DFT results

Formula  System  Theory  Remark  Result
Rh(111) on top of N-terminated TaN(10−12) (tungsten carbide structure)  -  r2SCAN+rVV10  -  interface distance d_int 1.67 Å
P6₃/mmc Ti₂AlN(0001) on Pm-3m CsAu(110)  -  r2SCAN+rVV10  -  shortest interatomic distance across the interface 2.62 Å; interface dipole Δ 2.73 eV
R-3c InF₃(0001) on Pnma SrCaSn(001)  -  r2SCAN+rVV10  -  work of separation 2.21 J m-2; shortest interatomic distance across the interface 2.21 Å; interface dipole Δ 2.32 eV
Fd-3m Bi₂Ir₂O₇(100) on Pbca HfO₂(010)  -  r2SCAN+rVV10  this method failed a lab check: work of separation  work of separation 1.46 J m-2
Im-3m Cr(100) on P42/mnm TaO2(100)  -  r2SCAN+rVV10  -  shortest interatomic distance across the interface 1.87 Å; work function of the film minus that of the substrate -0.47 eV
AlAs₁₋ₓSbₓ (x = 0.5)/MgS₁₋ₓTeₓ (x = 0.25) heterojunction on InP(110)  -  HSE06 with spin–orbit coupling  -  valence band offset ΔEv (positive if lower in the second layer) 1.551 eV; calculated band gap Eg of the first layer 1.520 eV; calculated band gap Eg of the second layer 3.026 eV
P4/nmm Ta₂Se(001) on F-43m AlSb(110)  -  r2SCAN+rVV10  this method failed a lab check: work of separation  work of separation 0.27 J m-2
P4₂/nmc HfO₂(101)/F-43m AgI(110) heterointerface  -  r2SCAN+rVV10 with HSE06 band edges  -  valence band offset ΔEv (positive if lower in the substrate) -2.71 eV; conduction band offset ΔEc (positive if lower in the substrate) 1.32 eV
BL NaI(H₂O)₂  -  r2SCAN+rVV10  -  work of separation 0.349 J m-2; shear stiffness per unit area 16.9 GPa/nm; interlayer gap between outermost atomic planes 2.008 Å
CoAl(110) on LaScO3(100) (orthorhombic perovskite structure)  -  r2SCAN+rVV10  this method failed a lab check: a work of adhesion's change between two substrates  work of separation 1.48 J m-2; W_adh (upper limit 2 × metal surface energy) 1.48 J m-2; wetting angle θ 117 °
P-3m1 Ag2BaS2(0001) on Pnma ThSe2(001)  -  r2SCAN+rVV10 with HSE06 band edges  -  valence band offset ΔEv (positive if lower in the substrate) -0.88 eV; conduction band offset ΔEc (positive if lower in the substrate) 0.06 eV
Si impurity in Ti at T = 400 K  -  r2SCAN meta-GGA  -  free energy of solute segregation to grain boundaries -0.219 eV; most negative segregation energy -0.228 eV; volume misfit of the solute atom -7.169 Å^3
Pnma La₂TiO₅(001) on Fm-3m SnTe(110)  -  r2SCAN+rVV10  -  work of separation 0.59 J m-2; shortest interatomic distance across the interface 2.07 Å; interface dipole Δ -1.58 eV
Ge/Si₀.₂₅Ge₀.₇₅(001) heterojunction with Br incorporated interstitially at the interface  1.59×10¹⁴ per cm²  r2SCAN meta-GGA  the alloy is an ordered stand-in  bulk-to-interface segregation energy ΔE_seg (Si₀.₂₅Ge₀.₇₅ bulk reference) -0.14 eV
GaN with an a-SiO₀.₈N₀.₈ overlayer  -  r2SCAN meta-GGA  a learned potential made the glass  mass density of the insulator 2.489 g/cc; optical dielectric constant of the insulator 2.884
HfGe₂ on GaSb(110)  -  r2SCAN meta-GGA  -  interface energy E_int 0.62 J m-2